Simulation summary

| compound | case | theory | remark | thermochemical reaction threshold ΔE(0 K) [eV] |
|---|---|---|---|---|
| gas-phase dissociative electron attachment e⁻ + WCpH2 → WH2⁻ + Cp | - | PBE0-D3(BJ)//ωB97X-D3(BJ) | not checked against measurements; a ground state's spin is unsure | 3.42 |
| gas-phase negative ion formation via e⁻ + MoCl<sub>5</sub>(NH<sub>2</sub>) → MoCl<sub>4</sub>(NH<sub>2</sub>) + Cl⁻ | - | r2SCAN-D4//ωB97X-D3(BJ) | not checked against measurements | -2.14 |
| gas-phase negative ion formation via e⁻ + InHBr<sub>2</sub> → InBr<sub>2</sub> + H⁻ | - | PBE0-D3(BJ)//ωB97X-D3(BJ) | not checked against measurements | 2.05 |
| gas-phase ion-pair dissociation e⁻ + CuF<sub>2</sub> → CuF⁺ + F⁻ + e⁻ | - | B2GP-PLYP-D3(BJ)//ωB97X-D3(BJ) | not checked against measurements | 10.90 |
| gas-phase ion-pair formation e⁻ + YCl3(NCMe) → YCl3⁻ + MeCN⁺ + e⁻ | NCMe: acetonitrile | B2GP-PLYP-D3(BJ)//ωB97X-D3(BJ) | not checked against measurements | 11.96 |
| dissociative electron ionisation of an isolated ZrCl<sub>3</sub>I molecule into ZrCl<sub>2</sub>I⁺, atomic chlorine and 2 outgoing electrons | - | ωB97M-V//ωB97X-D3(BJ) | not checked against measurements | 12.60 |
| dissociative electron ionisation of an isolated SiOFBr molecule into SiFBr⁺, atomic oxygen and 2 outgoing electrons | - | ωB97M-V//ωB97X-D3(BJ) | not checked against measurements | 15.16 |
| gas-phase dissociative ionization e⁻ + Ti(vinyl)Cl3 → TiCl3 + C2H3⁺ + 2 e⁻ | - | PBE0-D3(BJ)//ωB97X-D3(BJ) | not checked against measurements | 11.18 |
| gas-phase dissociative electron attachment e⁻ + SiBr(OMe)2 → SiBr(OMe)⁻ + OCH3 | - | B2GP-PLYP-D3(BJ)//ωB97X-D3(BJ) | not checked against measurements | 2.37 |
| gas-phase dissociative ionization e⁻ + dmp → CH2NMe2 + C2H4⁺ + 2 e⁻ | parent molecule: 3-dimethylaminopropyl radical | ωB97M-V//ωB97X-D3(BJ) | not checked against measurements | 10.83 |
| gas-phase negative ion formation via e⁻ + CClI → CCl + I⁻ | - | B2GP-PLYP-D3(BJ)//ωB97X-D3(BJ) | not checked against measurements | -1.03 |
| gas-phase electron-impact dissociative ionization BCl(NH<sub>3</sub>) + e⁻ → Cl⁺ + B(NH<sub>3</sub>) + 2e⁻ | - | r2SCAN-D4//ωB97X-D3(BJ) | not checked against measurements | 17.89 |
| gas-phase dissociative ionization e⁻ + SbCl2(SMe) → SbCl(SMe) + Cl⁺ + 2 e⁻ | - | B2GP-PLYP-D3(BJ)//ωB97X-D3(BJ) | not checked against measurements | 16.24 |
| gas-phase dissociative ionization e⁻ + SiCpMe → SiCp + CH3⁺ + 2 e⁻ | - | CCSD(T)//ωB97X-D3(BJ) | not checked against measurements | 12.76 |
| the gas-phase ion-pair formation e⁻ + YHEt2 → YEt2⁺ + H⁻ + e⁻ | - | B2GP-PLYP-D3(BJ)//ωB97X-D3(BJ) | not checked against measurements | 7.66 |
| gas-phase ion-pair formation e⁻ + Rh(acac)(chd) → Rh(acac)⁻ + chd⁺ + e⁻ | acac: acetylacetonato, chd: 1,3-cyclohexadiene | r2SCAN-D4//ωB97X-D3(BJ) | not checked against measurements; the double hybrid and the other functionals disagree; a ground state's spin is unsure | 10.45 |
| gas-phase ion-pair formation e⁻ + SnH(OMe)2 → SnH(OMe)⁻ + OCH3⁺ (rearranged) + e⁻ | - | r2SCAN-D4//ωB97X-D3(BJ) | not checked against measurements | 8.19 |
| the gas-phase dissociative ionization e⁻ + SiHMe(OEt)2 → SiMe(OEt)2 + H⁺ + 2 e⁻ | - | B2GP-PLYP-D3(BJ)//ωB97X-D3(BJ) | not checked against measurements | 17.55 |
| the gas-phase dissociative electron attachment e⁻ + GeF(OH)3 → Ge(OH)3⁻ + F | - | CCSD(T)//ωB97X-D3(BJ) | not checked against measurements | 3.09 |
| capture of a free electron by vapor-phase Ta(GeH<sub>3</sub>)Cl<sub>4</sub> with dissociation to TaCl<sub>4</sub>⁻ + GeH<sub>3</sub> | - | r2SCAN-D4//ωB97X-D3(BJ) | not checked against measurements; a ground state's spin is unsure | 0.09 |
| gas-phase ion-pair dissociation e⁻ + SbCl<sub>2</sub>Br → SbCl<sub>2</sub>⁺ + Br⁻ + e⁻ | - | r2SCAN-D4//ωB97X-D3(BJ) | not checked against measurements | 7.86 |
| gas-phase electron-impact dissociative ionization CrOCl<sub>2</sub> + e⁻ → Cl⁺ + CrOCl + 2e⁻ | - | ωB97M-V//ωB97X-D3(BJ) | not checked against measurements | 16.53 |
| the gas-phase dissociative electron attachment e⁻ + GeH2(thf) → GeH(thf)⁻ (as loosely held pieces) + H | thf: tetrahydrofuran | PBE0-D3(BJ)//ωB97X-D3(BJ) | not checked against measurements | 2.06 |
| the gas-phase dissociative electron attachment e⁻ + InMe2(SH) → InMe2⁻ + SH | - | B2GP-PLYP-D3(BJ)//ωB97X-D3(BJ) | not checked against measurements | 2.16 |